Calculated properties

* the gas-phase dissociative electron attachment e⁻ + WF3Cl2 → WF2Cl2 + F⁻: CCSD(T)//ωB97X-D3(BJ) (remark: not checked against measurements) thermochemical threshold energy at 0 K 1.45 eV
* the reaction CH2CCH* → CHCCH* + H* on Mo(110): optB88-vdW//rev-vdW-DF2 (remark: not checked against measurements) reaction energy (each species adsorbed separately) -0.25 eV
* unimolecular gas-phase decomposition of TiCl4(OH2) to TiCl4 + H2O: B2GP-PLYP-D3(BJ)//ωB97X-D3(BJ) (remark: not checked against measurements) bond dissociation energy at 0 K 0.29 eV
* SiOCH, modeled as methylated amorphous SiO2 with 2.8 Si-CH3 and 1.4 OH per nm², tricarbonyl(trimethylenemethane)ruthenium adsorbed on a full inhibitor layer of butyl(dimethylamino)dimethylsilane (bound by SiMe2(nBu)(NMe2) + H* → SiC6H15* + C2H7N; 0.7 per nm²), lateral cell area: 1.45 nm²: r²SCAN+rVV10 (remark: one patch of a glass that a learned potential made; the slab may have a lower form) shortest distance from the molecule's O to the surface's Si 3.32 Å, height of the precursor's Ru above the undisturbed layer's top heavy atom -0.4 Å, net Bader charge of the adsorbed molecule -0.02 e
* reaction SiH2N(C(CH3)(NCH3))(CH3)* → SiHN(C(CH3)(NCH3))(CH3)* + H* on Sc/Si-terminated ScSi(010) (axes c < a < b): RPBE//rev-vdW-DF2 (remark: not checked against measurements; the program warned about an electronic state) reaction energy (each species adsorbed separately) -0.22 eV
* homogeneous gas-phase silylation step IrCl(CO)3 + SiH4 → Ir(SiH3)(CO)3 + HCl: ωB97X-D3(BJ) transition-state entropy at 298 K and 1 bar (relative to the separated reactants, singlet path, step 2 of 2) -136.9 J/(mol K), zero-point contribution to the transition-state enthalpy (relative to the separated reactants, singlet path, step 2 of 2) -2.6 kJ/mol
* Rh self-diffusion along the coherent interface of Rh(111) with Ru(0001), surface cell ratio 1:1, misorientation 0°, Ru strain ε1 = -0.6%, ε2 = -0.6%: r2SCAN (remark: this method missed its lab check; an idealized interface) formation energy of the Rh vacancy 1.79 eV, formation energy of the Rh self-interstitial 6.39 eV
* gas-phase DI channel e⁻ + MoO2Cl → 2e⁻ + MoO2⁺ + Cl: r²SCAN-D4//ωB97X-D3(BJ) (remark: not checked against measurements) thermochemical threshold energy at 0 K 13.28 eV
* *SiHI2 → *SiI2 + *H over Cu(111): harmonic transition-state theory on r²SCAN+rVV10//rev-vdW-DF2 (remark: the same calculation in rev-vdW-DF2 missed its lab check on barriers; only an estimate, as no saddle converged; a reactant or product has no intact minimum) log10 of the backward rate constant in s⁻¹ (300 °C, per site at unit coverages) 13.1
* 4H-SiC, N-N pair (N_i–N_i), 4H polytype, charge -1, spin 1/2, about C1 symmetry, nucleus: Si with 4 C at 1.85 to 1.90 Å, 2.52 Å from the atom with the most spin: DD-PBE0 on HSE06 geometries (remark: this charge is never the stable one; the isotropic part lacks core polarization) isotropic ²⁹Si hyperfine coupling a -127 MHz, axial ²⁹Si hyperfine coupling b (A∥ = a + 2b) -11.8 MHz
* Si adatom on CsCl-structured OsSi(110) with mixed Os–Si termination, bulk-truncated surface: r²SCAN + transition-state theory with r²SCAN vibrations (remark: this method missed its lab check on pure metals' adatoms; this ideal face wouldn't be stable in equilibrium; uses lower magnetic states in which it wasn't relaxed) log10 of the defect's own diffusion coefficient in cm²/s at 300 °C (along [001]) -9.3
* the reaction AlH2* → AlH* + H* on Al-terminated Al3Ti(110): harmonic transition-state theory on optB88-vdW//rev-vdW-DF2 (remark: the same calculation in rev-vdW-DF2 missed its lab check on barriers) log10 of the forward rate constant in s⁻¹ (200 °C) 10.0, log10 of the forward rate constant in s⁻¹ (300 °C) 10.6, log10 of the forward rate constant in s⁻¹ (400 °C) 11.1, log10 of the backward rate constant in s⁻¹ (300 °C, per site at unit coverages) 11.0
* the aqueous cleavage of the Y-O bond of YCl2(H2O)-OY(OH)2(H2O) (a cluster model of Y2O3) by water, 3 further explicit waters, in pure water, hydrolysis: r²SCAN-D4/SMD//B3LYP-D4 (remark: this method missed its lab check; the metal has fewer neighbors than in many solids, so may react far more easily than its film; the metal may hold too few waters; ωB97M-V's barriers on metals are below measured ones; forms with a further bridge, which can be much lower, were left out) Gibbs energy barrier at 25 °C (largest rise from the reactants or any minimum reached first) 34.2 kJ/mol, log10 of the Eyring rate per bond in s⁻¹ (25 °C, in pure water) 6.8
* reaction cyclo[C(CHCH3)CHCHCHCH]* → cyclo[C(CH)CHCHCHCH]* + CH3* on Ni-terminated δ-Ni2Si(100) (axes b < a < c): harmonic transition-state theory on r²SCAN+rVV10//rev-vdW-DF2 (remark: the same calculation in rev-vdW-DF2 missed its lab check on barriers) log10 of the forward rate constant in s⁻¹ (200 °C) -3.2, log10 of the forward rate constant in s⁻¹ (300 °C) -0.3, log10 of the forward rate constant in s⁻¹ (400 °C) 1.7, log10 of the backward rate constant in s⁻¹ (300 °C, per site at unit coverages) 4.3, log10 of the reaction probability per collision from the gas (300 °C) 0.0
* gas-phase reaction GeMe3Et → GeHMe3 + C2H4: PBE0-D3(BJ) magnitude of the transition state's imaginary frequency 934 cm-1, C-H distance in the transition state (breaking bond) 1.644 Å, Ge-C distance in the transition state (breaking bond) 2.440 Å, Ge-H distance in the transition state (forming bond) 1.756 Å
* In2O3 (Ia-3) with Sn on 3.12% of the In sites (9.5×10²⁰ cm⁻³), periodic array of neutral dopants, site beside 6 O, at the undoped r2SCAN lattice, site symmetry -3, no spin-orbit coupling: TASK on r²SCAN geometries (remark: the same calculation in HSE06 missed its lab check; another form is close in energy, and other methods may prefer it) calculated change in the band gap (undoped host with as many electrons in jellium) -0.053 eV, rise of the absorption edge (undoped host with as many electrons in jellium) 1.084 eV, optical effective mass (undoped host with as many electrons in jellium) 0.395 m_e, unscreened plasma energy (undoped host with as many electrons in jellium) 1.83 eV
* gaseous RhMe, name: methylrhodium: CCSD(T)//ωB97X-D3(BJ) (remark: not checked against measurements; spin-contaminated) anion vertical detachment energy 0.95 eV
* LaPt2Si2 (P4/nmm), crystal structure from r2SCAN: r²SCAN + Boltzmann transport with a constant mean free path (remark: this method missed its lab check; the mean Hall coefficient's sign depends on the scattering that is assumed; so anisotropic that a polycrystal's value can lie far from the mean) ordinary weak-field Hall coefficient at 295 K (negative if electron-like) (field along a) -1.82 ×10⁻¹⁰ m³/C, ordinary weak-field Hall coefficient at 295 K (negative if electron-like) (field along c) 0.814 ×10⁻¹⁰ m³/C, ordinary weak-field Hall coefficient at 295 K (negative if electron-like) (averaged over directions) -0.940 ×10⁻¹⁰ m³/C
* polar Pca2₁ phase of ZrO2 with 6.25 cat.% In and compensating vacancies on 1.56% of O sites, (001) growth plane, -2% biaxial strain, disorder represented by a single quasi-random Zr30In2O63 supercell: r²SCAN+rVV10 (remark: not checked against measurements) lattice constant a 5.164 Å, lattice constant b 4.968 Å, lattice constant c 5.170 Å
* amorphous Y2Si2O7 with one added Ru atom, mean over the most stable site of each cell: r2SCAN (remark: not checked against measurements; a learned potential made the glass) transition level above valence band (+4/+3) 0.74 eV, transition level above valence band (+3/+2) 1.45 eV, transition level above valence band (+2/+1) 2.51 eV, transition level above valence band (+1/0) 2.99 eV, transition level above valence band (0/-1) 3.23 eV
* Cl-terminated Ge(001)-(2×1) except at the reaction site, reaction SiH2Cl2(g) → SiHCl2* + H* (dissociative adsorption) at the two atoms of one dimer (bare Ge and bare Ge), 2.56 nm² slab cell: RPBE//r²SCAN+rVV10 (remark: not checked against measurements) adsorption energy before reaction (negative if bound) 0.05 eV, reaction energy (from the separated reactants to the product) -0.48 eV
* Rh (Fm-3m), (221) surface, unreconstructed, vicinal to (111): PBEsol (remark: not checked against measurements) surface energy 2.74 J/m²
* gas-phase dissociative electron attachment e⁻ + SiMe2Cl2 → SiMe2Cl⁻ + Cl: CCSD(T)//ωB97X-D3(BJ) (remark: not checked against measurements) thermochemical threshold energy at 0 K 3.37 eV
* ZnSe (F-43m), intrinsic stacking fault (ISF) on (111), hole concentration 2×10²⁰ cm⁻³: r2SCAN expansion normal to the fault 0.031 Å